DFT results

Formula, Space group, Theory, ΔE_f [eV per atom]
Ho2CuB4O10, P21/c, r²SCAN, -2.9
La8CoRh2Pd, P2/m, r²SCAN, -0.4